Simulation summary

LiCoFeF6 (space group P321) / r2SCAN+U (remark: the magnetic order is undecided) / magnetic moment: 0.1 μB/atom
LiNiIrO4 (space group Imma) / r2SCAN+U / magnetic moment: 0.0 μB/atom